{"formula": "Si", "sg": "Fd-3m", "case": "interstitial O at the extrinsic stacking fault on (111), charge 0, relative to its lowest site in the bulk", "xc": "PBEsol on rescaled r²SCAN geometries (VASP)", "remark": "not checked against measurements", "site energy at 1.8 Å from the fault center with 2 Si neighbors [eV]": -0.002, "site energy at 3.1 Å from the fault center with 2 Si neighbors [eV]": -0.002}
{"formula": "SiC", "sg": "#186", "case": "interstitial lithium atom at a (0001) single Shockley fault (1SSF) with (3,1) stacking, 4H crystal, Zhdanov numbers ordered toward the Si face, Q = +1, vs. the same defect at its minimum-energy bulk position on the energetically favored side of the polar fault", "xc": "r²SCAN (VASP)", "remark": "not checked against measurements; uncertain by about 0.005 eV from the potential step across the fault", "site energy at 12.3 Å from the fault center toward the anion face, next to 4 C [eV]": 0.002, "relative defect energy ΔE at a site with 4 silicon and 6 carbon neighbours, 12.3 Å from the fault mid-plane on the cation-face side [eV]": 1.396, "site energy E_site for a position adjacent to 4 Si and 6 C, offset 12.9 Å from the middle of the fault toward the anion-polar face [eV]": 1.387, "site energy at 14.9 Å from the fault center toward the anion face, next to 3 C [eV]": 0.186}
{"formula": "GaAs", "sg": "F-43m", "case": "C on As's site at the extrinsic stacking fault on (111), charge -1, relative to its site in the bulk on the polar fault's lower-energy side", "xc": "r²SCAN (VASP)", "remark": "not checked against measurements; uncertain by about 0.005 eV from the potential step across the fault", "site energy at 1.2 Å from the fault center toward the cation face (cubic stacking) [eV]": 0.025, "relative defect energy ΔE at a hexagonal (h) site 2.0 Å from the fault mid-plane towards the anion-polar face [eV]": 0.046, "E_seg (hexagonal stacking, 4.5 Å from the fault midplane toward the cation face) [eV]": 0.050, "E_site (cubic stacking, 5.3 Å from the fault midplane toward the anion face) [eV]": 0.019, "E_site (cubic stacking, 8.6 Å from the fault midplane toward the anion face) [eV]": -0.003}
{"formula": "Ge", "sg": "#227", "case": "Al_Ge at the (111) extrinsic stacking fault, defect charge -1, its bulk site taken as zero", "xc": "r²SCAN (VASP)", "remark": "not checked against measurements", "relative energy of the site with local cubic stacking at a distance of 1.2 Å from the middle of the fault [eV]": 0.005, "site energy at 2.0 Å from the fault center (hexagonal stacking) [eV]": 0.008, "site energy at 4.5 Å from the fault center (hexagonal stacking) [eV]": 0.004, "relative energy of the site with local cubic stacking at a distance of 5.3 Å from the middle of the fault [eV]": 0.005, "relative energy of the site with local cubic stacking at a distance of 8.6 Å from the middle of the fault [eV]": 0.002}